PBEsol predicts that a slab cut parallel to the (100) plane of NiHfAs2 (about 10 Å thick (on the ordered crystal's own axes), with Sb for the outermost As) has a mean distance to the nearest neighbour of 2.536 Å, a height between the outermost atoms of 8.660 Å and a distance from a replaced site to the nearest atom of the rest of the film of 2.433 Å. r²SCAN gives Ca2Au2Mg3ZnGa2 in C2 (remark: doubtful: the cell and its end members may not have kept one structure) an energy of mixing from CaAuZn2Ga and CaAuMg2Ga in the I4mm structure of -8.700 meV/atom.